Computed values

PBEsol predicts that CdHgSTe (Pmm2) (+1.6% isotropic strain within the (001) plane) has a volume per atom of 29.5 A^3/atom.
HSEsol gives NbIrCo2 (P4/mmm) an elastic stiffness c13 of 199.1 GPa, an elastic stiffness c33 of 485.8 GPa, an elastic stiffness c44 of 220.6 GPa, a Poisson's ratio (Voigt–Reuss–Hill average) of 0.248, a longitudinal sound velocity vl (polycrystalline) of 6.453 km s⁻¹ and a speed of sound (shear waves, polycrystal) of 3.734 km s⁻¹.